DFT results

Hg$_6$Ge$_2$O$_7$ (space group C2/m) by r²SCAN => electrons per atom (filled shells, O 2p) 5.1, band centre from the valence band top (filled shells, O 2p) -2.72 eV
C$_7$H$_3$N$_4$I (space group P2$_1$) by r2SCAN+rVV10 => electrons per atom (filled shells, C 2p) 2.5, band centre from the valence band top (filled shells, C 2p) -5.19 eV, electrons per atom (filled shells, H 1s) 0.6, band centre from the valence band top (filled shells, H 1s) -5.99 eV, electrons per atom (filled shells, N 2p) 3.0, band centre from the valence band top (filled shells, N 2p) -4.38 eV
La$_3$Cu$_4$Ga$_2$ (space group C2/m) by r²SCAN => electrons per atom (filled shells, Ga 4s) 1.3, band centre from the Fermi level (filled shells, Ga 4s) -6.26 eV, electrons per atom (filled shells, Ga 4p) 2.4, band centre from the Fermi level (filled shells, Ga 4p) -2.04 eV
La2Ga3Al2 (space group Cmcm) by r²SCAN => electrons per atom (filled shells, La 5d) 2.2, band centre from the Fermi level (filled shells, La 5d) -2.04 eV, electrons per atom (filled shells, La 4f) 0.1, band centre from the Fermi level (filled shells, La 4f) -1.58 eV, electrons per atom (filled shells, Ga 4s) 1.0, band centre from the Fermi level (filled shells, Ga 4s) -6.74 eV
Sr$_2$NiFeO$_6$ (space group Fm$\bar{3}$m) by r2SCAN+U => electrons per atom (filled shells, Ni 3d) 8.0, band centre from the Fermi level (filled shells, Ni 3d) -3.58 eV, electrons per atom (filled shells, Fe 3d) 5.6, band centre from the Fermi level (filled shells, Fe 3d) -5.66 eV, electrons per atom (filled shells, O 2p) 5.1, band centre from the Fermi level (filled shells, O 2p) -2.26 eV
Y$_4$RuGa$_{12}$ (space group Im$\bar{3}$m) by r²SCAN => electrons per atom (filled shells, Y 4d) 2.3, band centre from the Fermi level (filled shells, Y 4d) -2.60 eV, electrons per atom (filled shells, Ru 4d) 7.5, band centre from the Fermi level (filled shells, Ru 4d) -2.13 eV, electrons per atom (filled shells, Ga 4s) 1.1, band centre from the Fermi level (filled shells, Ga 4s) -6.23 eV
La5RuAg4 (space group P4/mmm) by r²SCAN => electrons per atom (filled shells, La 5d) 2.3, band centre from the Fermi level (filled shells, La 5d) -1.79 eV, electrons per atom (filled shells, La 4f) 0.2, band centre from the Fermi level (filled shells, La 4f) -1.49 eV, electrons per atom (filled shells, Ru 4d) 7.4, band centre from the Fermi level (filled shells, Ru 4d) -1.70 eV
Pd$_5$Pt$_4$In$_4$ (space group I4/m) by r²SCAN => electrons per atom (filled shells, In 5p) 2.0, band centre from the Fermi level (filled shells, In 5p) -4.17 eV
K$_3$Tl$_2$AgBr$_6$ (space group C2/m) by r2SCAN+rVV10 => electrons per atom (filled shells, K 3p) 6.0, band centre from the valence band top (filled shells, K 3p) -12.40 eV, electrons per atom (filled shells, Tl 6s) 1.9, band centre from the valence band top (filled shells, Tl 6s) -3.30 eV, electrons per atom (filled shells, Tl 6p) 0.9, electrons per atom (filled shells, Ag 4d) 10
HoWO4Br (space group P-1) by r²SCAN => electrons per atom (filled shells, Br 4p) 5.5, band centre from the valence band top (filled shells, Br 4p) -1.29 eV
phosphorus(V) chloride (space group C2/m) by r2SCAN+rVV10 => electrons per atom (filled shells, P 3p) 2.5, electrons per atom (filled shells, Cl 3p) 5.2, band centre from the valence band top (filled shells, Cl 3p) -2.94 eV
CsLiPaTe$_4$ (space group P2$_1$/m) by r2SCAN+rVV10 => electrons per atom (filled shells, Cs 5p) 6.0, band centre from the Fermi level (filled shells, Cs 5p) -9.13 eV, electrons per atom (filled shells, Pa 6d) 2.9, electrons per atom (filled shells, Pa 5f) 1.8, band centre from the Fermi level (filled shells, Pa 5f) -1.59 eV, electrons per atom (filled shells, Te 5s) 1.7
Y$_2$Ni$_4$AlGe$_3$ (space group P$\bar{4}$m2) by r²SCAN => electrons per atom (filled shells, Y 4d) 2.1, band centre from the Fermi level (filled shells, Y 4d) -2.67 eV, electrons per atom (filled shells, Ni 3d) 8.9, band centre from the Fermi level (filled shells, Ni 3d) -2.10 eV, electrons per atom (filled shells, Al 3p) 2.3, band centre from the Fermi level (filled shells, Al 3p) -3.60 eV
Sr$_2$AcPaSb$_4$ (space group P2/m) by r2SCAN+rVV10 => electrons per atom (filled shells, Ac 6d) 2.1, electrons per atom (filled shells, Ac 5f) 0.4, band centre from the valence band top (filled shells, Ac 5f) -2.36 eV, electrons per atom (filled shells, Pa 6d) 2.9, electrons per atom (filled shells, Pa 5f) 1.6, band centre from the valence band top (filled shells, Pa 5f) -0.91 eV
CaMg9Ga3 (space group C2/m) by r²SCAN => electrons per atom (filled shells, Ga 4s) 1.6, band centre from the Fermi level (filled shells, Ga 4s) -6.25 eV, electrons per atom (filled shells, Ga 4p) 3.4, band centre from the Fermi level (filled shells, Ga 4p) -2.77 eV
ZrFe$_3$ (space group P6$_3$/mmc) by r²SCAN => electrons per atom (filled shells, Zr 4d) 3.1, band centre from the Fermi level (filled shells, Zr 4d) -2.29 eV, electrons per atom (filled shells, Fe 3d) 6.8, band centre from the Fermi level (filled shells, Fe 3d) -2.46 eV
C$_{14}$H$_{24}$F$_4$N$_4$Ti (space group P$\bar{1}$) by r2SCAN+rVV10 => electrons per atom (filled shells, C 2p) 2.9, band centre from the valence band top (filled shells, C 2p) -5.00 eV, electrons per atom (filled shells, F 2p) 5.6, band centre from the valence band top (filled shells, F 2p) -3.85 eV
YSc$_3$Rh$_2$ (space group Pmc2$_1$) by r²SCAN => electrons per atom (filled shells, Y 4d) 2.1, band centre from the Fermi level (filled shells, Y 4d) -2.02 eV, electrons per atom (filled shells, Sc 3d) 1.8, band centre from the Fermi level (filled shells, Sc 3d) -1.90 eV, electrons per atom (filled shells, Rh 4d) 8.5, band centre from the Fermi level (filled shells, Rh 4d) -2.77 eV
K$_4$AgNp$_3$O$_{12}$ (space group Im$\bar{3}$m) by r2SCAN+U => electrons per atom (filled shells, Np 5f) 3.6, band centre from the Fermi level (filled shells, Np 5f) -1.94 eV, electrons per atom (filled shells, O 2p) 4.6, band centre from the Fermi level (filled shells, O 2p) -2.63 eV
Ag$_2$Au$_6$Sb (space group Cmmm) by r²SCAN => electrons per atom (filled shells, Sb 5p) 3.4, band centre from the Fermi level (filled shells, Sb 5p) -4.40 eV
lutetium digermanate (space group P4$_1$2$_1$2) by r²SCAN => electrons per atom (filled shells, Lu 5d) 1.1, band centre from the valence band top (filled shells, Lu 5d) -2.57 eV, electrons per atom (filled shells, Lu 4f) 14, band centre from the valence band top (filled shells, Lu 4f) -1.34 eV, electrons per atom (filled shells, Ge 4s) 0.5, band centre from the valence band top (filled shells, Ge 4s) -6.78 eV
C$_4$H$_4$Br$_2$O$_4$ (space group P2$_1$/c) by r2SCAN+rVV10 => electrons per atom (filled shells, Br 4p) 5.0, band centre from the valence band top (filled shells, Br 4p) -1.38 eV
SrCaHfSnO$_6$ (space group F$\bar{4}$3m) by r²SCAN => electrons per atom (filled shells, O 2p) 5.1, band centre from the valence band top (filled shells, O 2p) -1.96 eV
Fe$_2$PdPt$_8$ (space group C2/m) by r²SCAN => electrons per atom (filled shells, Fe 3d) 6.4, band centre from the Fermi level (filled shells, Fe 3d) -3.96 eV, electrons per atom (filled shells, Pd 4d) 9.3, band centre from the Fermi level (filled shells, Pd 4d) -2.81 eV, electrons per atom (filled shells, Pt 5d) 9.0, band centre from the Fermi level (filled shells, Pt 5d) -3.45 eV
TaS$_4$ (space group C2/c) by r2SCAN+rVV10 => electrons per atom (filled shells, Ta 5d) 3.9, electrons per atom (filled shells, S 3p) 4.2, band centre from the valence band top (filled shells, S 3p) -4.61 eV
YScZn$_{17}$ (space group R3m) by r²SCAN => electrons per atom (filled shells, Y 4d) 3.1, band centre from the Fermi level (filled shells, Y 4d) -2.17 eV, electrons per atom (filled shells, Sc 3d) 2.3, band centre from the Fermi level (filled shells, Sc 3d) -1.56 eV, electrons per atom (filled shells, Zn 3d) 10, band centre from the Fermi level (filled shells, Zn 3d) -7.84 eV
MnGe13Si17P (space group Pm) by r²SCAN => electrons per atom (filled shells, Si 3p) 2.7, band centre from the valence band top (filled shells, Si 3p) -3.80 eV, electrons per atom (filled shells, P 3p) 3.9, band centre from the valence band top (filled shells, P 3p) -3.41 eV
Ca$_3$GaAlSn$_2$ (space group Imm2) by r²SCAN => electrons per atom (filled shells, Ga 4s) 1.2, band centre from the Fermi level (filled shells, Ga 4s) -7.00 eV, electrons per atom (filled shells, Ga 4p) 2.7, band centre from the Fermi level (filled shells, Ga 4p) -2.71 eV, electrons per atom (filled shells, Al 3p) 2.6, band centre from the Fermi level (filled shells, Al 3p) -2.88 eV
K$_2$CuCrSe$_4$ (space group Fddd) by r2SCAN+rVV10 => electrons per atom (filled shells, Se 4p) 4.7, band centre from the Fermi level (filled shells, Se 4p) -2.63 eV
KRhH2F8 (space group P-1) by r2SCAN+rVV10 => electrons per atom (filled shells, F 2p) 5.5, band centre from the valence band top (filled shells, F 2p) -3.41 eV
RbKNbBr$_6$ (space group P$\bar{3}$1c) by r2SCAN+rVV10 => electrons per atom (filled shells, Rb 4p) 6.0, band centre from the valence band top (filled shells, Rb 4p) -10.94 eV, electrons per atom (filled shells, K 3p) 6.0, band centre from the valence band top (filled shells, K 3p) -13.61 eV, electrons per atom (filled shells, Nb 4d) 3.6, electrons per atom (filled shells, Br 4p) 5.4
BaSc$_2$Si$_3$O$_{10}$ (space group P2$_1$/m) by r²SCAN => electrons per atom (filled shells, Ba 5p) 5.9, band centre from the valence band top (filled shells, Ba 5p) -10.12 eV, electrons per atom (filled shells, Sc 3d) 1.1, band centre from the valence band top (filled shells, Sc 3d) -2.71 eV, electrons per atom (filled shells, Si 3p) 0.9, band centre from the valence band top (filled shells, Si 3p) -4.09 eV